DFT results

Compound & Symmetry & Method & Average Pd-site bond length (12 nearest neighbors) [Å] \\
\hline
Pd4Au & C2/m & r²SCAN & 2.789 \\